DFT results

PdPtCoRu in Pmmm, #47, on the lattice of FeCoPtPd; GGA-PBEsol; local orbital moment on the most magnetic species 0.036 Bohr magnetons
CoPd in R-3m, at 9 GPa; GGA-PBEsol; local orbital moment on the most magnetic species 0.094 Bohr magnetons
Pt4CoNi5 in P4/mmm; LDA; local orbital moment on the most magnetic species 0.076 Bohr magnetons; isotropic Poisson ratio (VRH) 0.324; polycrystalline longitudinal sound velocity 5.078 km/s; polycrystalline transverse sound velocity 2.590 km/s; Debye temperature (elastic) 376.8 K
Mn₃Ge in Pm3̄m, #221, -3% uniaxial strain along [001]; GGA-PBEsol; local orbital moment on the most magnetic species 0.016 Bohr magnetons; strain energy per atom 1.629 meV/atom; applied uniaxial stress (σ > 0 for tension) -1.400 GPa